Calculated properties

When SiS2 (silicon(IV) sulfide) in P63/mmc is calculated with HSE06+D3(BJ) (remark: doubtful: it includes the strain energy of another functional's geometry), the relative energy E_rel (reference: I4/mcm structure) is 528.8 meV/atom.
When CdI2-type stannic selenide is calculated with SevenNet-l3i5 (machine-learned potential) (remark: doubtful: it includes the strain energy of another functional's geometry), the relative energy E_rel (reference: I4/mcm structure) is -120.2 meV/atom.
We ran PET-OMAD-S (machine-learned potential) on ordered In0.5Al0.5S in Ima2 (remark: doubtful: it includes the strain energy of another functional's geometry) and found that its relative energy E_rel (reference: I4/mcm structure) is 66.07 meV/atom.
We ran hybrid DFT (HSE06) on ordered In0.5Al0.5Te in R3m (remark: doubtful: it includes the strain energy of another functional's geometry) and found that its relative energy E_rel (reference: I4/mcm structure) is 103.7 meV/atom.
We ran revTPSS on CoSi2 (cobalt disilicide) in Pnnm (remark: doubtful: it includes the strain energy of another functional's geometry) and found that its relative energy E_rel (reference: I4/mcm structure) is 208.3 meV/atom.
We ran HSE03 on TlSe-type In0.5Ga0.5Se in I4/mcm (relaxed from I4cm) (remark: doubtful: it includes the strain energy of another functional's geometry) and found that its relative energy E_rel (reference: I4/mcm structure) is -33.16 meV/atom.
When CuAl2 in I41/amd is calculated with N12-SX (remark: doubtful: it includes the strain energy of another functional's geometry), the relative energy E_rel (reference: I4/mcm structure) is 51.84 meV/atom.
We ran DFT (LDA) on FeGe2 (iron digermanide) in P42/mnm and found that its relative energy E_rel (reference: I4/mcm structure) is 31.34 meV/atom.
We ran DFT (PBEsol) on AgCa2 in P-62m and found that its relative energy E_rel (reference: I4/mcm structure) is 2.04 meV/atom.